| Crystal | Space group | Method | Remark | Energy of mixing from Sr2SnSb2 and Sr2SnP2 in the Cmc21 structure [meV/atom] |
|---|---|---|---|---|
| P3SbSn2Sr4 | Cm, No. 8 | SOGGA11-X | doubtful: it includes the strain energy of another functional's geometry | 16.31 |